Computed values

With TPSS, we obtain for ordered GeSe0.4Te0.6 (space group R-3m) (external pressure of 0.5 GPa) an average volume per atom of 25 Å^3/atom.